| formula | space group | case | method | remark | result |
|---|---|---|---|---|---|
| Nb2Ru6B | Fm-3m | (111)-oriented surface, 9.1-Å-thick slab | HSE12 | doubtful: it includes the strain energy of another functional's geometry | surface energy 3.05 J/m² |
| Pt2Ni2Cu5Al | C2 | (100)-oriented surface, 6.3-Å-thick slab | r2SCAN+rVV10 | doubtful: it includes the strain energy of another functional's geometry | surface energy 1.96 J/m² |
| Ta3NbV | C2/m | (100)-oriented surface, 6.6-Å-thick slab | DFT-HSE06 | - | density of states within about 0.2 eV of the Fermi level 1.013 states/eV per atom |
| LaFeAl4 | Pmma | (001)-oriented surface, 6.9-Å-thick slab | DFT-PBEsol | - | surface energy 1.28 J/m² |
| CaMnF6 | C2/m | - | optPBE-vdW | doubtful: it includes the strain energy of another functional's geometry | formation energy -3.12 eV per atom |
| CaPt4Ga6 | P-6m2 | Si substituting for Ga (5-fold site), 1 in 18 | DFT-PBEsol | - | substitution energy -0.16 eV |
| ordered LiCl0.75Br0.25 | Pm-3m | mercury incorporated on the lithium sublattice (next to 6 Cl), 1 out of 16 | DFT (LDA) | - | calculated widest gap near the Fermi level 2.989 eV; calculated gap between filled and empty levels 0.000 eV |
| CrCo5Al4 | P4/mmm | (110)-oriented surface, 8.0-Å-thick slab | DFT-r2SCAN | - | density of states within about 0.2 eV of the Fermi level 0.543 states/eV per atom; spin polarisation near the Fermi level 14.55 %; largest spin moment on one atom 2.444 μB |